Simulation summary

bare TiN(100) substrate compared with an amorphous Si3N4 substrate exposing 4.3 NH2 and 4.3 NH sites per nm², initial uptake of tricarbonyl(2,3-dimethylbutadiene)ruthenium with no inhibitor, P_prec = 10 Pa by transition-state theory on optB88-vdW//r2SCAN+rVV10 (no better than guessing on published processes) (remark: r2SCAN+rVV10 missed its lab check on sticking probabilities; first steps on ideal surfaces, not a film's selectivity; one patch of a glass that a learned potential made; the slab has a lower form; this approach missed its lab check on selectivity; uptake on TiN(100) is rough) => log10 of the uptake rate on TiN(100) over that on Si3N4 (150 °C) 14.2, log10 of the uptake rate on TiN(100) over that on Si3N4 (250 °C) 12.3, log10 of the uptake rate on TiN(100) over that on Si3N4 (350 °C) 10.6